Simulation summary

gadolinium-doped HfO2 in the polar Pca2_1 phase, Gd on 6.25% of cation sites with compensating V_O on 1.56% of O sites, (001) film with ε_xx = ε_yy = +3% in the film plane, one quasirandom Hf30Gd2O63 supercell, monodomain, index 1 for the long axis, index 3 for the polarization direction relative to fluorite by LDA (remark: not checked against measurements) → piezoelectric tensor component e33 -2.34 C m⁻², piezoelectric tensor component e31 -3.06 C m⁻², piezoelectric tensor component e32 -1.94 C m⁻², piezoelectric tensor component e15 -0.64 C m⁻², piezoelectric tensor component e24 0.38 C m⁻²
wurtzite OZn (P63mc), complex formed by an O vacancy and a Zn vacancy (V_O–V_Zn), charge +2, spin 1, about Cs symmetry, nucleus: O with 4 Zn at 1.95 to 1.98 Å, 3.04 Å from the atom with the most spin, mean of 2 alike, the higher in isotropic coupling's size of 2 such by r2SCAN on HSE06 geometries → electric quadrupole interaction constant eQV_zz/h of O-17 -0.70 MHz, Voronoi spin population of the atom 0.045 electrons
w-AlN with 25% B on the cation sublattice, ordered as complete columns parallel to c, no external stress, supercell composition Al36B12N48 by r2SCAN+rVV10 → c-axis longitudinal speed of sound under open-circuit conditions 10.93 km/s
bare α-Al2O3 (0001) substrate, In atom (in CH3In; bonded to C, and to 3 O of the surface) of reacted InMe3 (split into CH3In (on O) and 2 × CH3 (on Al)), areal coverage of 0.73 per square nanometer by r2SCAN on r2SCAN+rVV10 geometries (remark: other products may be lower) → Bader atomic charge q(In) in the electronic ground state 1.61 e, Bader charge of In with the core hole (hole charge included) 2.00 e, Bader electrons gained by the adsorbate upon core-hole creation (overestimates the charge transfer) 0.28
CH3C(O)CHC(CH2)O/CoSi(100) adsorption system (Co/Si-terminated, precovered with 15.4 Si atoms nm⁻²), A = 1.17 nm² by r2SCAN+rVV10//rev-vdW-DF2 (remark: the same calculation in rev-vdW-DF2 missed its lab check on clean surfaces; the surface itself rearranges; an adsorbed state may be short-lived; the slab's lower magnetic state isn't used) → ΔE_form with CH4, H2O and H2 gases as the energy reference 4.54 eV, coverage-induced change in adsorption energy from the clean surface (positive if weaker) 0.08 eV
hydroxylated m-ZrO2(-111), bridging OH coverage 4.5 nm⁻², reaction O-H* + HfCl4 → O-HfCl3* + HCl at a full inhibitor layer of acetylacetone (enol) (bound by Hacac + OH* → C5H7O2* + H2O; 3.0 per nm²), less one molecule per cell,, supercell area of 1.33 nm² by ωB97M-V//r2SCAN+rVV10 (remark: not checked against measurements; a lower path may exist; the reference layer relaxed to a lower form; the top may be a constrained point on the way into the layer) → E_TS relative to the separated reactants -1.30 eV, ΔE_TS = E_TS(with inhibitor) − E_TS(without inhibitor), best site on each surface 1.11 eV
first intermediate in the aqueous cleavage of the Ge-Ge bond of Ge(GeH3)2F-GeH3 (a cluster model of germanium) by F⁻, 3 further explicit waters, etchant at 1 mol/L, associative path; at this point: adduct by B3LYP-D4/C-PCM → interatomic distance r(Ge-Ge) for the bond to the departing group 2.439 angstrom
Pb3Pd5 (C2/c), r2SCAN-relaxed structure, c < b < a by LAK + Boltzmann transport with a constant relaxation time (remark: the same calculation in r2SCAN missed its lab check on Hall coefficients for a constant mean free path) → orientationally averaged weak-field ordinary Hall coefficient at 295 K -0.814 ×10⁻¹⁰ m³/C